First-principles data

When a neutral In-site vacancy (site 3 of 5) in tetragonal Sr₂In₇Ge [P4̄m2] (30-atom supercell, referenced to the pure elements) is calculated with hybrid DFT (HSE06) (remark: doubtful: it includes the strain energy of another functional's geometry), the formation energy is 0.1 eV. We ran DFT (r2SCAN) on a neutral Pm-site vacancy in trigonal Pm₂O₃ (promethium oxide) [P3̄m1] (promethium-rich, 30 atoms/cell) and found that its formation energy is 13.8 eV.